Calculated properties

Q: What does r²SCAN give for the (10-11) surface of Ca2Cu3Zn14 in R-3m?
A: The work function is 3.80 eV.

Task: estimate the r2SCAN+rVV10 result for the (100) facet of Sn2AgSbTe2Se2 in Cmmm, #65.
Answer: work function 4.38 eV

Q: What does r²SCAN give for the (10-17) facet of ordered Ga0.2Al0.8 in R-3m, #166?
A: The work function is 4.19 eV.

As measured, PtSi (Pnma) has a work function of 4.97 eV.
Q: What does r²SCAN give for the (011) facet of orthorhombic PtSi?
A: The work function is 4.97 eV.

Task: estimate the r²SCAN result for the (21-30) facet of GaPdO2 in P63/mmc, #194.
Answer: work function 4.76 eV

Q: What does r²SCAN give for the (311) surface of Y6Al2N in Fm-3m?
A: The work function is 3.12 eV.

Task: estimate the r²SCAN result for the (0001) facet of Sc3B5C in P-62m, #189.
Answer: work function 3.14 eV

Q: What does r²SCAN give for the (10-10) facet of BeOs3Sc3Ge2 in P-62m, #189?
A: The work function is 3.87 eV.

Q: What does r²SCAN give for the (10-2) facet of FeMnGe2 in P21, #4?
A: The work function is 4.41 eV.

Task: estimate the r²SCAN result for the (210) facet of V2C in P42/mnm, #136.
Answer: work function 4.34 eV

Q: What does r²SCAN give for the (111) surface of MnCo3 in P4/mmm?
A: The work function is 4.77 eV.

Task: estimate the r²SCAN result for the (110) facet of GaNiMg2 in F-43m, #216 (NSP calculation).
Answer: work function 3.58 eV

Task: estimate the r²SCAN result for the (10-10) facet of AlHf2N MAX phase in P63/mmc, #194.
Answer: work function 3.75 eV

Task: estimate the r²SCAN result for the (21-30) facet of IrZr5Sb3 in P63/mcm, #193.
Answer: work function 3.81 eV

Q: What does r²SCAN give for the (0001) facet of Tc2MoC2 in P63/mmc, #194?
A: The work function is 4.35 eV.

Task: estimate the r²SCAN result for the (110) facet of AgPdMgDy in F-43m, #216.
Answer: work function 3.45 eV